HSE06 gives orthorhombic perovskite strontium stannate in Pnma, No. 62 a calculated band gap of 3.53 eV. In experiments on it, the optical gap is 3.88 eV (298 K, direct allowed transition, undoped, UV-visible absorption).